{"compound": "BaCa2CdInZn2", "space_group": "R3m, No. 160", "method": "optB88-vdW", "formation energy [eV/atom]": -0.3}
{"compound": "CaCdV2O7", "space_group": "C2", "method": "GGA-PBEsol", "formation energy [eV/atom]": -2.4}
{"compound": "CaHgSn", "space_group": "P63/mmc", "method": "r²SCAN", "remark": "doubtful: it relaxed to a cell whose proportions differ from the given one's by over 8%", "formation energy [eV/atom]": -0.5}
{"compound": "Cu2CdSnSe3Te", "space_group": "Aem2", "method": "PET-OMAD-S (machine-learned potential)", "formation energy [eV/atom]": -0.3}
{"compound": "I2La2Pb", "space_group": "R-3m, No. 166", "method": "r2SCAN+D3(BJ)", "formation energy [eV/atom]": -1.5}
{"compound": "H2HfSe", "space_group": "R3m, No. 160", "method": "r²SCAN", "formation energy [eV/atom]": -0.9}
{"compound": "Ti3Ru4Sb", "space_group": "R-3m", "method": "GGA-PBEsol", "formation energy [eV/atom]": -0.6}
{"compound": "CMn3N2Ti9", "space_group": "P-3m1, No. 164", "method": "GGA-PBEsol", "formation energy [eV/atom]": -0.6}
{"compound": "chalcopyrite cadmium silicon arsenide", "method": "GGA-PBEsol", "formation energy [eV/atom]": -0.1, "experimental value": "formation enthalpy -74.5 kJ/mol, or -0.193 eV/atom"}
{"compound": "tin selenide (SnSe)", "space_group": "P63/mmc, No. 194", "method": "r²SCAN", "formation energy [eV/atom]": -0.3, "experimental value": "SnSe (SOL-B): formation enthalpy -22.6 kcal/mol, or -0.49 eV/atom (298 K)"}
{"compound": "TaTiW2", "space_group": "P42/mmc", "method": "HSE", "remark": "doubtful: it includes the strain energy of another functional's geometry", "formation energy [eV/atom]": 0.1}
{"compound": "AsKN2", "space_group": "Fd-3m, No. 227", "method": "PET-OMAD-S (machine-learned potential)", "formation energy [eV/atom]": 0.4}
{"compound": "C5Si2Ti2W", "space_group": "P3m1, No. 156", "method": "GGA-PBEsol", "formation energy [eV/atom]": 0.1}
{"compound": "AgLaMgSn2", "space_group": "I-4m2, No. 119", "method": "optB88-vdW", "formation energy [eV/atom]": -0.4}
{"compound": "ordered In0.875Ga0.125P0.25As0.75", "space_group": "Pmm2, No. 25", "method": "LDA", "remark": "doubtful: it includes the strain energy of another functional's geometry", "formation energy [eV/atom]": -0.2}
{"compound": "AgS7Sc5Se", "space_group": "R3m, No. 160", "method": "TPSS", "remark": "doubtful: it includes the strain energy of another functional's geometry", "formation energy [eV/atom]": -1.7}
{"compound": "Ru4V3Zn", "space_group": "R-3m, No. 166", "method": "r2SCAN+SOC", "formation energy [eV/atom]": -0.4}
{"compound": "AlLiNbRh", "space_group": "F-43m, No. 216", "method": "optB88-vdW", "formation energy [eV/atom]": -0.6}
{"compound": "Cs2Hg2Se3", "space_group": "C2/m, No. 12", "method": "HSE", "formation energy [eV/atom]": -0.8}
{"compound": "AuNiPd4Sn2", "space_group": "Amm2, No. 38", "method": "r²SCAN", "remark": "doubtful: it includes the strain energy of another functional's geometry", "formation energy [eV/atom]": -0.3}
{"compound": "Ag3CoNi2Pt6", "space_group": "Pm, No. 6", "method": "r²SCAN", "remark": "doubtful", "formation energy [eV/atom]": 0.0}
{"compound": "CoFe2Si", "space_group": "Fm-3m, No. 225", "method": "PET-OMat-S (machine-learned potential)", "formation energy [eV/atom]": -0.2}
{"compound": "C2N2S2Sn", "space_group": "P-1, No. 2", "method": "HSE", "remark": "doubtful: it includes the strain energy of another functional's geometry", "formation energy [eV/atom]": 0.2}
{"compound": "Pb3S2Te", "space_group": "C2/m, No. 12", "system": "C2/m configuration", "method": "LAK", "remark": "doubtful: it includes the strain energy of another functional's geometry", "formation energy [eV/atom]": -0.6}